Computed values

Within LAK on r²SCAN geometries, an O atom (bonded to 1 In, 2 Ga and 1 Zn; 3.30 Å from the defect) at an O vacancy (charge +2; the missing O was bonded to 2 In and 2 Zn; nearest metals In at 2.4 Å, Zn at 2.4 Å, Zn at 2.5 Å, In at 2.7 Å and Ga at 3.4 Å) in low-density a-InGaZnO4 (ρ = 5.24 g/cm³) (remark: such values missed their lab check; a learned potential made the glass) is found to have a ¹⁷O NMR quadrupolar coupling parameter C_Q of 2.79 MHz.